Simulation summary

NbW2Cu2Al4 [No. 12] / DFT-PBEsol (remark: doubtful: the cell and its end members may not have kept one structure) / ΔH_mix relative to W3Cu2Al4 (C2/m) and Nb3Cu2Al4 (C2/m): 11.04 meV per atom